Mn3Ir (#221); r²SCAN (remark: doubtful); mean density of states in a window of roughly ±0.2 eV centred on E_F: 0.905 states/eV per atom
VAu (P4/mmm); optPBE-vdW (remark: not the ground state; doubtful); mean density of states in a window of roughly ±0.2 eV centred on E_F: 1.389 states/eV per atom; mean carrier speed at the Fermi energy: 3.273 10⁵ m/s; polycrystalline shear modulus in the Voigt-Reuss-Hill approximation: 54.30 GPa; Young's modulus (Voigt–Reuss–Hill average): 147.3 GPa; C11: 224.1 GPa; C12: 121.0 GPa
TiSi (#65), +1.5% uniaxial strain along [001], other dimensions held; r²SCAN; mean density of states in a window of roughly ±0.2 eV centred on E_F: 0.515 states/eV per atom; mean carrier speed at the Fermi energy: 4.580 10⁵ m/s; strain energy: 2.701 meV per atom; σ_uniaxial (tensile > 0): 3.935 GPa
PtSn4-type IrSn4, -3.6% biaxial strain in the (010) plane; r²SCAN (remark: doubtful); mean density of states in a window of roughly ±0.2 eV centred on E_F: 0.259 states/eV per atom
Li7Ga (#2); GGA-PBEsol; mean density of states in a window of roughly ±0.2 eV centred on E_F: 0.380 states/eV per atom; polycrystalline shear modulus in the Voigt-Reuss-Hill approximation: 11.13 GPa; Young's modulus (Voigt–Reuss–Hill average): 28.11 GPa; ν_H: 0.263; polycrystalline longitudinal sound velocity: 4.949 km s⁻¹; v_t (polycrystal): 2.808 km s⁻¹
AgInSn (#12); HISS+SOC; mean density of states in a window of roughly ±0.2 eV centred on E_F: 0.404 states/eV per atom
TaCo2B4 (#71); AM05; mean density of states in a window of roughly ±0.2 eV centred on E_F: 0.283 states/eV per atom
TiRh4Zn2Ge (P4/mmm), +2% biaxial strain in the (001) plane; AM05; mean density of states in a window of roughly ±0.2 eV centred on E_F: 0.342 states/eV per atom
SeTe (#12), +2% biaxial strain in the (001) plane; r2SCAN+rVV10; mean density of states in a window of roughly ±0.2 eV centred on E_F: 0.303 states/eV per atom; mean carrier speed at the Fermi energy: 7.803 10⁵ m/s
Y3PdNiCuAl3 (P-6); TM; mean density of states in a window of roughly ±0.2 eV centred on E_F: 0.741 states/eV per atom
Ta3B4 (#71), +1.5% shear strain between [100] and [001]; GGA-PBEsol; mean density of states in a window of roughly ±0.2 eV centred on E_F: 0.260 states/eV per atom; strain energy: 1.532 meV per atom; shear stress: 3.196 GPa
SrMgAg2In2 (#164), -0.5% biaxial strain in the (0001) plane; GGA-PBEsol; mean density of states in a window of roughly ±0.2 eV centred on E_F: 0.425 states/eV per atom; average in-plane stress (tensile positive): -0.714 GPa